Simulation summary

InGaZnO4 in the amorphous state, Zn atom (bonded to 4 O at 1.96 to 2.06 Å), defect-free, quenched sample 6 by LAK on r2SCAN geometries (remark: such values missed their lab check; a learned potential made the glass) -> ⁶⁷Zn C_Q -14.9 MHz